Calculated properties

Calculations on Co$_{5}$Ru [No. 38] with r2SCAN meta-GGA yield a plasma frequency of 5.01 eV, a v$_{F}$,rms of 3.71 ×10⁵ m/s, a ρ$_{0}$ × λ of 8.57 ×10⁻¹⁶ Ω m², a minimum plasma energy ħω_p of 4.49 eV, a largest principal plasma frequency of 5.81 eV and an electrical resistivity times electron mean free path (ρ·λ) for transport along the best axis of 6.94 ×10⁻¹⁶ Ω m².
Calculations on Cs$_{2}$CePr$_{2}$Se$_{6}$ [No. 12] with r2SCAN+rVV10 yield an E$_{form}$ of -1.96 eV/atom.
With r2SCAN meta-GGA, we obtain for RbMgSn [No. 12] an E(VB) − E(VB−1) of 0.18 eV.
With r2SCAN shifted to the HSE06 gap, we obtain for CsHgBeF$_{6}$ [No. 5] a refractive index along the b axis at 589 nm of 1.24, a refractive index n$_{a}$ at 589 nm of 1.41 and a refractive index n$_{c}$ at 589 nm of 1.78.
With r2SCAN meta-GGA, we obtain for Ca2IrCuAl [Imm2] a real part of the dielectric function at 633 nm of -0.84 and an imaginary permittivity ε″ at 633 nm of 12.
With r2SCAN+U+rVV10, we obtain for NaPbMnCl$_{6}$ [No. 5] a Mn local moment of 3.82 μB.
With r2SCAN+U+rVV10, we obtain for KBiVBr$_{6}$ [No. 163] a total magnetic moment per atom of 0.33 μ_B/atom.
Calculations on LaZr2Ag [P4mm] with r2SCAN meta-GGA yield an Im ε$_{inter}$ at ħω = 0.5 eV of 66, an Im ε$_{inter}$ at ħω = 0.75 eV of 60, an Im ε$_{inter}$ at ħω = 1 eV of 49, an Im ε$_{inter}$ at ħω = 1.25 eV of 43, an Im ε$_{inter}$ at ħω = 1.5 eV of 36 and an Im ε$_{inter}$ at ħω = 2 eV of 23.
Calculations on LiAc$_{3}$V$_{2}$O$_{9}$ [No. 5] with r2SCAN+U yield a distance to the convex hull of 0.0 meV/atom, a mass per unit volume of 8.45 g/cm³ and an energy of formation including the spin-orbit interaction of -3.226 eV/atom.
With r2SCAN+rVV10 shifted to the HSE06 gap, we obtain for (C12H14N2)Cl2 [P-1] an index of refraction at 589 nm along a principal axis tilted 52° from a of 1.60, an index of refraction at 589 nm along a principal axis tilted 38° from a of 1.93 and a refractive index (589 nm, 39° from c) of 2.11.
With r2SCAN shifted to the HSE06 gap, we obtain for Ba$_{2}$Ta$_{6}$O$_{15}$(SeO$_{3}$)$_{2}$ [No. 12] a refractive index n$_{c}$ at 589 nm of 1.99, a refractive index along a* (λ = 589 nm) of 2.07 and a refractive index along the b axis at 589 nm of 2.09.
Calculations on Ag2TiTe3 [C2/m] with r2SCAN+rVV10 yield an E$_{form}$ of -0.41 eV/atom.
With r2SCAN meta-GGA, we obtain for Pd$_{2}$Cu$_{3}$Au [No. 65] a reflectivity at 450 nm of 55 %, a reflectivity at 550 nm of 61 %, a reflectivity at 633 nm of 65 % and a reflectivity at 650 nm of 66 %.
Calculations on Rb$_{3}$Tl$_{3}$PbO$_{8}$ [No. 166] with r2SCAN meta-GGA yield a computed E$_{g}$ (direct) of 1.45 eV and a bandgap calculated with spin–orbit coupling (SOC) of 1.32 eV.
With r2SCAN+U+rVV10 shifted to the HSE06 gap, we obtain for TlFeCl$_{4}$ [No. 11] a RI (long-wavelength limit) of 1.89, an electronic contribution to the dielectric constant of 3.56, a real refractive index (589 nm) of 1.98, a long-wavelength refractive-index anisotropy of 0.056, a birefringence at a wavelength of 589 nm of 0.068 and an Abbe number V$_{d}$ of 11.
With r2SCAN meta-GGA, we obtain for Co$_{3}$ZnN [No. 221] an atomic volume of 10.3 Å³ per atom.
With r2SCAN meta-GGA, we obtain for BaGd$_{2}$ZnO$_{5}$ [No. 62] a stiffness coefficient c$_{44}$ of 53.7 GPa, a stiffness coefficient c$_{55}$ of 80.8 GPa and a stiffness coefficient c$_{66}$ of 33.9 GPa.
Calculations on BiMgO$_{2}$F [No. 99] with r2SCAN shifted to the HSE06 gap yield an ordinary index n$_{o}$ at 589 nm (E ⊥ c) of 2.03 and a refractive index n$_{c}$ at 589 nm of 1.90.
Calculations on C$_{12}$H$_{8}$F$_{6}$O$_{3}$ [No. 2] with r2SCAN+rVV10 yield an E$_{form}$ of -0.68 eV/atom.
With r2SCAN meta-GGA, we obtain for Rb$_{2}$Cu$_{2}$ScS$_{4}$ [No. 12] a colour parameter L* of 49, a CIELAB a* (+ red, − green) of 3, a b* coordinate in CIELAB colour space of -7 and a C* of 8.
Calculations on CaMn$_{2}$SnO$_{6}$ [No. 146] with HSE06 hybrid DFT yield a computed E$_{g}$ (direct) of 1.88 eV and a bandgap calculated with spin–orbit coupling (SOC) of 1.64 eV.
With r2SCAN+rVV10 shifted to the HSE06 gap, we obtain for BeGa$_{2}$Te$_{4}$ [No. 82] a RI (long-wavelength limit) of 2.96, an electronic contribution to the dielectric constant of 8.77, a real refractive index (589 nm) of 3.41, a long-wavelength refractive-index anisotropy of 0.042, a birefringence at a wavelength of 589 nm of 0.054 and an absorption threshold for vertical transitions at α = 1 μm⁻¹ of 2.36 eV.
With r2SCAN+rVV10, we obtain for KEuS2 [R-3m] a rigidity modulus of 25.4 GPa, an E-modulus of 63.3 GPa, a Poisson's coefficient ν of 0.25, a mass per unit volume of 3.94 g/cm³, a bulk modulus −V(∂P/∂V) of 41.5 GPa and an A^U of 0.64.
With r2SCAN meta-GGA, we obtain for Zr$_{3}$TaCo$_{8}$ [No. 160] a DOS at E$_{F}$ of 0.73 per eV per atom.